DFT results

1. amorphous InGaZnO_x (In/Ga/Zn molar ratio 1/1/2), O atom (bonded to 1 In and 3 Zn; 3.20 Å from the defect) at interstitial H (charge -1; as a hydroxyl; nearest metals Zn at 2.3 Å, Zn at 2.3 Å, Ga at 2.5 Å, Ga at 2.8 Å and In at 3.0 Å): HSE06 on r2SCAN geometries (remark: such values missed their lab check; a learned potential made the glass; metals trap two of the electrons, and in HSE06 such forms are almost never as stable as charge +1) quadrupole coupling C_Q of ¹⁷O -1.64 MHz
2. amorphous Ga2O3, O atom (bonded to 3 Ga; 2.50 Å from the defect) at an O vacancy holding one H (charge +1; as H on metal; the missing O was bonded to 3 Ga; nearest metals Ga at 1.7 Å, Ga at 1.8 Å, Ga at 2.4 Å, Ga at 3.0 Å and Ga at 3.1 Å): HSE06 on r2SCAN geometries (remark: such values missed their lab check; a learned potential made the glass; includes a lasting rearrangement of the glass) quadrupole coupling C_Q of ¹⁷O 3.89 MHz
3. amorphous InGaZnO_x (In/Ga/Zn molar ratio 2/1/1), O atom (bonded to 3 In; 3.22 Å from the defect) at interstitial H (charge -1; as a hydroxyl; nearest metals In at 2.5 Å, In at 2.7 Å, Zn at 2.7 Å, In at 2.8 Å and Ga at 3.0 Å): DFT-r2SCAN (remark: such values missed their lab check; a learned potential made the glass; metals trap two of the electrons, and in HSE06 such forms are almost never as stable as charge +1; includes a lasting rearrangement of the glass) quadrupole coupling C_Q of ¹⁷O 5.25 MHz, field-gradient asymmetry η 0.68
4. a-InGaZnO$_4$, O atom (bonded to 2 Ga and 2 Zn; to 1 Ga and 2 Zn without the defect; 2.61 Å from the defect) at an O vacancy holding one H (charge +1; as H on metal; the missing O was bonded to 2 Ga and 2 Zn; nearest metals Zn at 1.7 Å, Ga at 1.7 Å, Ga at 2.3 Å, Zn at 2.6 Å and Zn at 3.6 Å): LAK on r2SCAN geometries (remark: such values missed their lab check; a learned potential made the glass) quadrupole coupling C_Q of ¹⁷O 3.52 MHz
5. amorphous InGaZnO_x (In/Ga/Zn molar ratio 2/3/1), O atom (bonded to 1 In, 1 Ga and 1 Zn; 2.84 Å from the defect) at an O vacancy (charge 0; the missing O was bonded to 1 In and 2 Ga; nearest metals Ga at 1.4 Å, Ga at 1.7 Å, In at 2.3 Å, Ga at 3.5 Å and Zn at 3.6 Å): DFT-r2SCAN (remark: such values missed their lab check; a learned potential made the glass) quadrupole coupling C_Q of ¹⁷O 2.98 MHz, field-gradient asymmetry η 0.74
6. amorphous InZnO_x (In/Zn = 1/3), O atom (bonded to 2 In and 2 Zn; 3.91 Å from the defect) at interstitial H (charge -1; as a hydroxyl; nearest metals Zn at 2.4 Å, Zn at 2.5 Å, Zn at 2.6 Å, Zn at 2.6 Å and Zn at 2.7 Å): DFT-r2SCAN (remark: such values missed their lab check; a learned potential made the glass; it may ionize in a larger cell; metals trap two of the electrons, and in HSE06 such forms are almost never as stable as charge +1) quadrupole coupling C_Q of ¹⁷O -1.87 MHz, field-gradient asymmetry η 0.83
7. amorphous InGaZnO_x (In/Ga/Zn molar ratio 3/1/1), O atom (neighbours In at 2.09 Å (which has 5 O), In at 2.17 Å (5 O), In at 2.19 Å (5 O); 2.44 Å from the defect) at an O vacancy (charge +2; the missing O was bonded to 4 In; nearest metals In at 2.3 Å, In at 2.4 Å, In at 2.5 Å, In at 2.6 Å and In at 3.6 Å): LAK on r2SCAN geometries (remark: such values missed their lab check; a learned potential made the glass) quadrupole coupling C_Q of ¹⁷O 6.33 MHz, field-gradient asymmetry η 0.14
8. amorphous InGaZnO_x (In/Ga/Zn molar ratio 4/2/3), O atom (bonded to 2 In, 1 Ga and 1 Zn; 2.76 Å from the defect) at interstitial H (charge +1; as a hydroxyl; nearest metals Zn at 2.2 Å, Zn at 2.6 Å, In at 2.6 Å, In at 2.7 Å and In at 2.8 Å): DFT-r2SCAN (remark: such values missed their lab check; a learned potential made the glass) quadrupole coupling C_Q of ¹⁷O 3.30 MHz, field-gradient asymmetry η 0.81
9. amorphous InGaZnO_x (In/Ga/Zn molar ratio 5/1/3), O atom (neighbours In at 2.10 Å (which has 6 O), In at 2.11 Å (6 O), Zn at 2.20 Å (4 O), Zn at 2.22 Å (4 O); 2.58 Å from the defect) at interstitial H (charge -1; as H on metal; nearest metals Zn at 1.7 Å, Zn at 1.8 Å, Zn at 1.9 Å, In at 3.3 Å and In at 3.3 Å): HSE06 on r2SCAN geometries (remark: such values missed their lab check; a learned potential made the glass; usually not the lowest form at this charge; the sign means little, as η is near 1) quadrupole coupling C_Q of ¹⁷O -4.12 MHz, field-gradient asymmetry η 0.90
10. amorphous GaZnO_x (Ga/Zn = 1/1), O atom (bonded to 4 Zn at 1.90 to 2.08 Å), defect-free, quenched sample 1: DFT-r2SCAN (remark: such values missed their lab check; a learned potential made the glass) quadrupole coupling C_Q of ¹⁷O 1.71 MHz, field-gradient asymmetry η 0.86
11. amorphous InGaZnO_x (In/Ga/Zn molar ratio 2/1/2), O atom (bonded to 2 Ga and 1 Zn; 3.62 Å from the defect) at interstitial H (charge +1; as a hydroxyl; nearest metals Ga at 2.4 Å, In at 2.4 Å, In at 2.7 Å, Zn at 2.8 Å and Zn at 3.0 Å): LAK on r2SCAN geometries (remark: such values missed their lab check; a learned potential made the glass) quadrupole coupling C_Q of ¹⁷O 4.31 MHz
12. amorphous InZnO_x (In/Zn = 1/1), O atom (bonded to 4 In; 2.92 Å from the defect) at interstitial H (charge -1; as H on metal; nearest metals Zn at 1.7 Å, In at 1.8 Å, Zn at 2.5 Å, In at 2.8 Å and Zn at 3.3 Å): DFT-r2SCAN (remark: such values missed their lab check; a learned potential made the glass; usually not the lowest form at this charge) quadrupole coupling C_Q of ¹⁷O 2.02 MHz, field-gradient asymmetry η 0.25
13. amorphous InGaZnO_x (In/Ga/Zn molar ratio 2/2/1), O atom (bonded to 2 In and 1 Zn at 1.93 to 2.06 Å), defect-free, quenched sample 6: HSE06 on r2SCAN geometries (remark: such values missed their lab check; a learned potential made the glass; the sign means little, as η is near 1) quadrupole coupling C_Q of ¹⁷O -4.66 MHz
14. amorphous InGaO_x (In/Ga = 1/1), O atom (bonded to 3 In; to 3 In and 1 Ga without the defect; 2.26 Å from the defect) at an O vacancy holding one H (charge -1; as H on metal; the missing O was bonded to 3 In and 1 Ga; nearest metals Ga at 1.7 Å, In at 1.8 Å, In at 2.5 Å, Ga at 3.6 Å and Ga at 3.7 Å): HSE06 on r2SCAN geometries (remark: such values missed their lab check; a learned potential made the glass; metals trap two of the electrons, and in HSE06 such forms are almost never as stable as charge +1) quadrupole coupling C_Q of ¹⁷O 4.21 MHz
15. amorphous InGaZnO_x (In/Ga/Zn molar ratio 10/1/1), O atom (bonded to 3 In; to 3 In and 1 Ga without the defect; 2.30 Å from the defect) at interstitial H (charge -1; as a hydroxyl; nearest metals In at 2.6 Å, Ga at 2.7 Å, In at 2.7 Å, In at 2.7 Å and In at 2.8 Å): HSE06 on r2SCAN geometries (remark: such values missed their lab check; a learned potential made the glass; it may ionize in a larger cell; metals trap two of the electrons, and in HSE06 such forms are almost never as stable as charge +1) quadrupole coupling C_Q of ¹⁷O 4.68 MHz
16. amorphous InGaZnO_x (In/Ga/Zn molar ratio 1/3/2), O atom (bonded to 2 Ga and 1 Zn at 1.83 to 1.89 Å), defect-free, quenched sample 4: HSE06 on r2SCAN geometries (remark: such values missed their lab check; a learned potential made the glass) quadrupole coupling C_Q of ¹⁷O 5.45 MHz
17. amorphous In-Zn oxide (In:Zn = 5:1), O atom (of a hydroxyl; neighbours Zn at 2.03 Å (which has 5 O), In at 2.18 Å (6 O), In at 2.36 Å (6 O); H at 1.000 Å; 1.0 Å from the defect) at interstitial H (charge -1; as a hydroxyl; nearest metals Zn at 2.5 Å, In at 2.6 Å, In at 2.8 Å, In at 2.9 Å and In at 2.9 Å): HSE06 on r2SCAN geometries (remark: such values missed their lab check; a learned potential made the glass; it may ionize in a larger cell; metals trap two of the electrons, and in HSE06 such forms are almost never as stable as charge +1; includes a lasting rearrangement of the glass) quadrupole coupling C_Q of ¹⁷O -3.69 MHz, field-gradient asymmetry η 0.69
18. amorphous InGaZnO_x (In/Ga/Zn molar ratio 5/1/6), O atom (bonded to 1 In and 3 Zn; 3.13 Å from the defect) at an O vacancy holding two H (charge +2; as one H on metal and a hydroxyl; the missing O was bonded to 1 In, 1 Ga and 1 Zn; nearest metals Zn at 1.7 Å, Ga at 2.0 Å, In at 2.8 Å, Zn at 3.3 Å and Zn at 3.3 Å): HSE06 on r2SCAN geometries (remark: such values missed their lab check; a learned potential made the glass) quadrupole coupling C_Q of ¹⁷O 2.04 MHz
19. amorphous InGaZnO_x (In/Ga/Zn molar ratio 1/1/4), O atom (neighbours Ga at 1.80 Å (which has 4 O), Zn at 1.96 Å (4 O), In at 2.16 Å (5 O); 2.72 Å from the defect) at interstitial H (charge -1; as H on metal; nearest metals Zn at 1.6 Å, Zn at 1.9 Å, Zn at 2.6 Å, Zn at 2.8 Å and Zn at 2.9 Å): LAK on r2SCAN geometries (remark: such values missed their lab check; a learned potential made the glass; usually not the lowest form at this charge; includes a lasting rearrangement of the glass) quadrupole coupling C_Q of ¹⁷O 4.40 MHz, field-gradient asymmetry η 0.44
20. amorphous InGaZnO_x (In/Ga/Zn molar ratio 3/2/1), O atom (bonded to 2 Ga and 2 Zn at 1.84 to 2.09 Å), defect-free, quenched sample 1: DFT-r2SCAN (remark: such values missed their lab check; a learned potential made the glass) quadrupole coupling C_Q of ¹⁷O -2.46 MHz, field-gradient asymmetry η 0.46
21. amorphous InGaZnO_x (In/Ga/Zn molar ratio 2/1/3), O atom (bonded to 1 In and 3 Zn at 1.96 to 2.18 Å), defect-free, quenched sample 2: r2SCAN with semicore states (remark: such values missed their lab check; a learned potential made the glass) quadrupole coupling C_Q of ¹⁷O -3.11 MHz
22. amorphous InGaZnO_x (In/Ga/Zn molar ratio 1/2/1), O atom (bonded to 1 In, 1 Ga and 1 Zn at 1.78 to 2.08 Å), defect-free, quenched sample 1: DFT-r2SCAN (remark: such values missed their lab check; a learned potential made the glass) quadrupole coupling C_Q of ¹⁷O 4.84 MHz, field-gradient asymmetry η 0.53
23. amorphous InGaZnO_x (In/Ga/Zn molar ratio 4/1/1), O atom (bonded to 3 In; 2.81 Å from the defect) at an O vacancy (charge 0; the missing O was bonded to 3 In; nearest metals In at 1.5 Å, In at 1.9 Å, In at 2.9 Å, In at 3.5 Å and In at 3.7 Å): LAK on r2SCAN geometries (remark: such values missed their lab check; a learned potential made the glass; the structure isn't a minimum in HSE06) quadrupole coupling C_Q of ¹⁷O 5.18 MHz
24. amorphous In-Ga-Zn oxide (In:Ga:Zn = 3:1:2), O atom (of a hydroxyl; neighbours Zn at 2.01 Å (which has 6 O), In at 2.18 Å (5 O), In at 2.36 Å (6 O); H at 0.967 Å; 0.97 Å from the defect) at interstitial H (charge +1; as a hydroxyl; nearest metals Zn at 2.4 Å, In at 2.5 Å, Ga at 2.6 Å, Ga at 2.9 Å and In at 2.9 Å): HSE06 on r2SCAN geometries (remark: such values missed their lab check; a learned potential made the glass; includes a lasting rearrangement of the glass) quadrupole coupling C_Q of ¹⁷O -6.34 MHz, field-gradient asymmetry η 0.71